First-principles data

| Compound | Symmetry | Case | Theory | Result |
|---|---|---|---|---|
| Hf2LaKO6 | P4/mmm | - | DFT (PBEsol) | mean electron mass 0.56 electron masses |
| HfTiTa2N4 | Pmm2 | 1 + 1 superlattice | DFT (PBEsol) | theoretical band gap 0.0 eV |